Computed values

orthorhombic Zn$_{4}$BeSe$_{3}$Te$_{2}$ in Imm2, no. 44, (1 0 0) face, 6.1 Å thick by DFT (r2SCAN) => surface energy 0.39 J/m²
monoclinic CuHf$_{2}$Ge in P2$_{1}$/m, no. 11, (0 1 0) face, 11.2 Å thick by DFT-PBEsol => surface energy 2.16 J/m²
In2Al2P3As in P3m1, (11-20) surface, 6.1 Å film by DFT-PBEsol => surface energy 0.74 J/m²
Co2Pd2Ni3 in Imm2, (100) surface, 6.4 Å film by DFT-PBEsol => surface energy 2.39 J/m²
monoclinic Ag$_{4}$AuPd in C2/m, no. 12, (1 0 0) face, 12.8 Å thick by EAM (force field) => surface energy 1.07 J/m²
hexagonal Cu$_{6}$TaTi$_{2}$ in P6/mmm, no. 191, (11-20) face, 10.9 Å thick by EAM (force field) => surface energy 1.67 J/m²
hexagonal PdSrSb in P-6m2, no. 187, (11-20) face, 4.5 Å thick by r2SCAN+D3(BJ)-ATM+SOC (remark: doubtful: it includes the strain energy of another functional's geometry) => surface energy 0.99 J/m²
monoclinic Pd$_{2}$Pt$_{3}$Fe$_{4}$ in C2/m, no. 12, (1 0 0) face, 8.0 Å thick by vdW-DF-cx (remark: doubtful: it includes the strain energy of another functional's geometry) => surface energy 2.49 J/m²